{"formula": "decomposition CH₃NCHC(CH₂)O* → CH₃NCC(CH₂)O* + H* over Ni-terminated δ-Ni₂Si(100), indexed with b < a < c", "xc": "harmonic transition-state theory on RPBE//rev-vdW-DF2", "lg(k_fwd/s⁻¹) at 200 °C": 3.3, "lg(k_fwd/s⁻¹) at 300 °C": 5.1, "lg(k_fwd/s⁻¹) at 400 °C": 6.4, "log10 kb (s⁻¹ per site, unit coverages) at 300 °C": 9.6}
{"formula": "low-density amorphous InGaZnO₄ (4.75 g/cm³)", "case": "O atom (bonded to 1 In and 2 Ga; 2.91 Å from the defect) at an O vacancy holding one H (charge -1; as H on metal; the missing O was bonded to 1 In, 1 Ga and 2 Zn; nearest metals Zn at 1.7 Å, Ga at 2.0 Å, Zn at 2.3 Å, In at 2.5 Å and Zn at 3.2 Å)", "xc": "DFT (r2SCAN)", "remark": "such values missed their lab check; a learned potential made the glass; it may ionize in a larger cell; metals trap two of the electrons, and in HSE06 such forms are almost never as stable as charge +1", "NQCC C_Q for ¹⁷O [MHz]": 6.10, "quadrupolar asymmetry parameter ηQ": 0.13}
{"formula": "zinc oxide (ZnO)", "case": "substitutional Li impurity at the Zn site adjacent to a Zn-site vacancy, charge -2, spin 1/2, about C1 symmetry, nucleus: Zn with 4 O at 1.94 to 1.99 Å, 3.48 Å from the atom with the most spin", "xc": "PBEsol on HSE06 geometries", "zinc-67 nuclear quadrupole coupling constant (NQCC) [MHz]": -6.83, "∫(ρ↑ − ρ↓) dV over the atom's Voronoi cell [electrons]": 0.001}
{"formula": "hexafluorobutadiene adsorbed on bare Ni(111)", "case": "coverage 1.20 per nm², intact", "xc": "rev-vdW-DF2", "d_min(C_ads-Ni_surf) [angstrom]": 1.91}
{"formula": "Si(001) with an overlayer of Si₂N₂O", "case": "N dangling bond (backed by two Si) (charge -1; 4.5 Å into the amorphous Si2N2O from the interface; nearest its centre are N at 0.0 Å, Si at 1.6 Å and Si at 1.6 Å) in a stack", "xc": "PBEsol on HSE06 geometries", "remark": "atoms' shifts narrowly missed their lab check; one small model of the interface", "initial-state N 1s XPS shift produced by the defect at a single atomic site 0.0 Å from its center [eV]": -2.52, "defect-induced initial-state Si 2p binding-energy shift for one atom 1.6 Å from the defect center (lower-valued of 2 site types at that distance) [eV]": -1.37, "defect-induced chemical shift of the silicon 2p binding energy (initial state, one atom, higher-valued of 2 environments at 1.6 Å from the defect centre) [eV]": -1.17, "defect-induced initial-state N 1s binding-energy shift for one atom 2.8 Å from the defect center (lower-valued of 2 site types at that distance) [eV]": -0.77, "defect-induced chemical shift of the nitrogen 1s binding energy (initial state, one atom, higher-valued of 2 environments at 2.8 Å from the defect centre) [eV]": -0.69, "initial-state O 1s XPS shift produced by the defect at a single atomic site 2.8 Å from its center [eV]": -0.52}
{"formula": "D022 Al₃Hf", "case": "r2SCAN structure", "xc": "DFT (r2SCAN)", "⟨vF⟩ [×10⁵ m/s]": 7.79}
{"formula": "zinc-blende SiGe", "case": "substitutional Hg impurity at the Si site, an ordered alloy, net spin 1 μB at charge -1 and 0 μB at charge -2", "xc": "DFT (r2SCAN)", "remark": "less sure for a partly filled level; such values missed their lab check", "energy released on relaxing charge state -1 from the equilibrium geometry of charge state -2 to its own [eV]": 0.05, "Huang–Rhys factor on the q = -1 potential energy surface, starting from the q = -2 structure": 2.8, "effective mode energy in charge state -1, one-dimensional -1/-2 configuration coordinate [meV]": 17, "energy released on relaxing charge state -2 from the equilibrium geometry of charge state -1 to its own [eV]": 0.05, "Huang–Rhys factor on the q = -2 potential energy surface, starting from the q = -1 structure": 3.0, "effective mode energy in charge state -2, one-dimensional -1/-2 configuration coordinate [meV]": 18}
{"formula": "CH adsorbed on Si-terminated NiSi2(111)", "xc": "optB88-vdW//rev-vdW-DF2", "remark": "the same calculation in rev-vdW-DF2 missed its lab check", "formation energy referenced to gas-phase CH₄ and H₂ [eV]": 1.80}